DFT results

Calculations on Rb4ZnCdPbSn in Cm, No. 8 with HSE06 yield a mean bond length at the Rb site for 15-fold coordination of 4.194 Å.